Simulation summary

Formula & Space group & Case & Functional & Remark & Result \\
\hline
alpha-tin monoselenide & Pnma, orthorhombic & Se$_{\mathrm{Sn}}$ & HSE06 & further charges may be stable & (0/2-) transition level above the valence band 0.72 eV; (0/2-) transition level below the conduction band 0.33 eV \\
HZO & Pc, monoclinic & Sc$_{\mathrm{Hf}}$-Sc$_{\mathrm{Hf}}$ complex, an ordered alloy & PBE0 & - & (0/2-) transition level above the valence band 1.72 eV \\
Ga$_2$TeS$_2$ & Cc, monoclinic & V$_{\mathrm{S}}$, site 4a at 0.19 0.09 0.61 & HSE06 & further charges may be stable & (2+/0) transition level above the valence band 0.36 eV; (2+/0) transition level below the conduction band 2.17 eV; (0/2-) transition level above the valence band 1.98 eV; (0/2-) transition level below the conduction band 0.55 eV \\
Hf3AlN & Cmcm & dilute Y solute & r²SCAN & it replaces Hf; with a chemical potential of -0.44 eV for the replaced atom & enthalpy of solution from the pure element 0.26 eV \\